First-principles data

monoclinic hafnium disilicide [P2$_1$/m, No. 11] was studied in GGA-PBEsol, where its near-Fermi-level density of states (DOS, window half-width ≈ 0.4 eV) equals 0.278 states/eV per atom, its VRH shear modulus G equals 100.9 GPa, its Hill-averaged Young's modulus equals 243.7 GPa, its ν$_{VRH}$ equals 0.207, its aggregate compressional wave velocity V$_P$ equals 5.779 km/s and its transverse sound velocity v$_t$ of the polycrystalline aggregate equals 3.511 km/s.
A neutral La interstitial in La2RhBi4 [P-4m2] (28-atom cell) was studied in HSE06 hybrid DFT, where its near-Fermi-level density of states (DOS, window half-width ≈ 0.4 eV) equals 0.441 states/eV per atom.
Within HSE03, hexagonal CaNi$_2$ [P6$_3$/mmc, No. 194] is found to have a near-Fermi-level density of states (DOS, window half-width ≈ 0.4 eV) of 0.459 states/eV per atom.
Within HSE06 hybrid DFT, Sn replacing Ni (SnNi) in tetragonal SrLaNiO$_4$ [I4mm, No. 107] (1 out of 5) is found to have a near-Fermi-level density of states (DOS, window half-width ≈ 0.4 eV) of 0.028 states/eV per atom, a spin polarization around the Fermi energy of 100 %, a total spin moment m$_s$ of the cell of 5 Bohr magnetons and a largest atomic spin magnetic moment of 1.257 Bohr magnetons.
Within GGA-PBEsol, Co replacing Pt (CoPt) (4-fold site) in trigonal diplatinum silicide [P31m, No. 157] (1 out of 18) is found to have a near-Fermi-level density of states (DOS, window half-width ≈ 0.4 eV) of 0.323 states/eV per atom.
tetragonal UPS [P4/nmm, No. 129] was studied in TM, where its near-Fermi-level density of states (DOS, window half-width ≈ 0.4 eV) equals 1.227 states/eV per atom, its spin polarization around the Fermi energy equals 69.54 % and its largest atomic spin magnetic moment equals 2.032 Bohr magnetons. In the lab, it shows an ordered moment of 1.6 μB (ZrSiS type, for U).
Within HSE06 hybrid DFT, I substituting for Se in In2GaTe2Se [C2] (1 in 5) is found to have a near-Fermi-level density of states (DOS, window half-width ≈ 0.4 eV) of 0.289 states/eV per atom.
Within optPBE-vdW, a neutral Mo-on-Se antisite defect (MoSe) (site 3 of 6) in monoclinic TaWMoSe$_6$ [Cm, No. 8] (27-atom supercell) is found to have a near-Fermi-level density of states (DOS, window half-width ≈ 0.4 eV) of 0.325 states/eV per atom.
A neutral vacant Pt site (VPt) (next to 5 Sb and 1 Sn) in monoclinic Pt$_2$SnSb$_3$ [Pm, No. 6] (24-atom supercell) was studied in HSE06 hybrid DFT, where its near-Fermi-level density of states (DOS, window half-width ≈ 0.4 eV) equals 0.303 states/eV per atom.
Within rVV10, Mn replacing Co (MnCo) (6-fold site) in hexagonal Sc$_3$Co$_2$In$_4$ [P$\bar{6}$, No. 174] (1 out of 6) is found to have a near-Fermi-level density of states (DOS, window half-width ≈ 0.4 eV) of 0.652 states/eV per atom, a spin polarization around the Fermi energy of -18.54 %, a total spin moment m$_s$ of the cell of 3.438 Bohr magnetons and a largest atomic spin magnetic moment of 3.275 Bohr magnetons.
cubic Hf$_4$Co$_7$Ge$_6$ [Im$\bar{3}$m, No. 229] was studied in optB86b-vdW, where its near-Fermi-level density of states (DOS, window half-width ≈ 0.4 eV) equals 0.539 states/eV per atom.
Within MS0, Zn replacing Ni (ZnNi) in cubic Cr$_3$Ni [Pm$\bar{3}$n, No. 223] (1 out of 8) is found to have a near-Fermi-level density of states (DOS, window half-width ≈ 0.4 eV) of 1.262 states/eV per atom.